DFT results

When a (100) slab of Y3NTe3 [Pnma, no. 62] is calculated with r2SCAN+rVV10, the ionization energy is 5.02 eV. When a (100) slab of MgLi2Cl4 [Fd-3m, no. 227] is calculated with r2SCAN+rVV10, the ionization energy is 8.12 eV. We ran r2SCAN+rVV10 on a (010) slab of In2Y4Se7 [C2/m, no. 12] and found that its ionization energy is 4.40 eV. We ran r2SCAN+rVV10 on a (10-10) slab of In3ScP4 [P63mc, no. 186] and found that its ionization energy is 5.89 eV. We ran DFT-r2SCAN on a (100) slab of CdCu2GeTe2S2 [C2, no. 5] and found that its ionization energy is 4.89 eV. We ran DFT-r2SCAN on a (100) slab of HfScO3F [P21/c, no. 14] and found that its ionization energy is 7.10 eV. When a (010) slab of MnCoNaO4 [Pmmn, no. 59] is calculated with DFT-r2SCAN, the ionization energy is 1.94 eV. When a (001) slab of AlCa3NaAs2Se2 [P2/m, no. 10] is calculated with r2SCAN+rVV10, the ionization energy is 3.06 eV. When a (100) slab of PtGeSe [P213, no. 198] is calculated with DFT-r2SCAN, the ionization energy is 5.42 eV. When a (11-20) slab of NbKTe2 [R3m, no. 160] is calculated with r2SCAN+rVV10, the ionization energy is 3.35 eV. We ran r2SCAN+U on a (110) slab of Cu2SiO4 [I41/amd, no. 141] and found that its ionization energy is 7.10 eV. We ran DFT-r2SCAN on a (101) slab of CuYSe2 [Pnma, no. 62] and found that its ionization energy is 5.06 eV. When the (111) surface of cubic La2O3 [Ia-3] is calculated with DFT-r2SCAN, the ionization energy is 4.92 eV. When a (001) slab of Ca2Sb [I4/mmm, no. 139] is calculated with DFT-r2SCAN, the ionization energy is 2.62 eV. When the (001) surface of HgZnSbI [Pmma] is calculated with r2SCAN+rVV10, the ionization energy is 5.18 eV. We ran DFT-r2SCAN on the (10-10) surface of Li3Ga2N3 [P63mc] and found that its ionization energy is 2.77 eV. When the (110) surface of chalcopyrite CuGaTe2 [I-42d] is calculated with DFT-r2SCAN, the ionization energy is 4.88 eV. When the (100) surface of Zn2(NH2)F3 [C2] is calculated with DFT-r2SCAN, the ionization energy is 6.47 eV. We ran r2SCAN+rVV10 on the (010) surface of V2Se9 [C2/c] and found that its ionization energy is 5.18 eV. We ran r2SCAN+U on a (100) slab of MoAl3O6 [P21/m, no. 11] and found that its ionization energy is 5.68 eV. We ran DFT-r2SCAN on a (110) slab of Al2GaP3 [Cmc21, no. 36] and found that its ionization energy is 5.90 eV. We ran DFT-r2SCAN on a (110) slab of HfK2O3 [Cmcm, no. 63] and found that its ionization energy is 3.63 eV. We ran r2SCAN+rVV10 on a (11-20) slab of InN (indium nitride) [P63mc, no. 186] and found that its ionization energy is 5.42 eV. When a (211) slab of Ta2NaKO6 [Fm-3m, no. 225] is calculated with DFT-r2SCAN, the ionization energy is 6.72 eV.